Q: What does r2SCAN+rVV10 give for Na3VS4 (sodium tetrathiovanadate) [I-43m]?
A: The static dielectric constant ε0 is 12.2.

Task: estimate the r2SCAN+D4 result for Nb2NSe2 [P-3m1].
Answer: mass per unit volume 6.80 g/cm^3, decomposition energy (negative if stable) 89 meV per atom and D(EF) 0.42 per eV per atom